Computed values

## (102) KTl4In5Se10 surface in I4/mcm, #140
r²SCAN+rVV10 results
surface energy: 0.5 J m⁻²